Computed values

[r2SCAN and HSE06] Cr4MnZnS8 (F-43m): high-frequency dielectric constant = 7.36, ionic dielectric constant ε_ion = 2.88, index of refraction (n) = 2.71, Δn = 0.000, reflectance in the transparent region below the gap = 0.213, electronic contribution to the polarizability = 41.1 Å³ per formula unit
[r2SCAN] Ca2AgRh3O8 (R3m): average on-site IFC (Ag) = 61 N/m, average on-site IFC (Ca) = 149 N/m, average on-site IFC (Rh) = 490 N/m, average on-site IFC (O) = 204 N/m